Q: What does RPBE on r²SCAN geometries give for Cd migration by the vacancy mechanism in HfN (space group Fm-3m) (on N's site, paired with a vacancy of N) (remark: the same calculation in r2SCAN missed its lab check)?
A: The activation energy of diffusion at a fixed vacancy concentration is 2.65 eV.

Q: What does PBEsol on r²SCAN geometries give for Bi migration by the vacancy mechanism in V2AlC (space group P63/mmc) (on Al's site, paired with a vacancy of Al) (remark: the same calculation in r2SCAN missed its lab check; may not be converged with the cell's size)?
A: The activation energy of diffusion at a fixed vacancy concentration is 0.26 eV.

Q: What does optB86b-vdW on r²SCAN geometries give for Os diffusion via vacancies in molybdenum phosphide (space group No. 187) (on P's site, paired with a vacancy of P) (remark: the same calculation in r2SCAN missed its lab check; an upper bound)?
A: The activation energy of diffusion at a fixed vacancy concentration is 1.30 eV.

Task: estimate the RPBE on r²SCAN geometries result for Pd diffusion via vacancies in TiRu (space group No. 221) (on Ru's site, paired with a vacancy of Ru) (remark: the same calculation in r2SCAN missed its lab check; an upper bound).
Answer: activation energy of diffusion at a fixed vacancy concentration 3.64 eV